compound; space group; method; V(300 K) from r2SCAN with phonon contributions [A^3/atom]
rhombohedral VTiO3; R3c; r2SCAN, at 300 K with vibrations; 10.32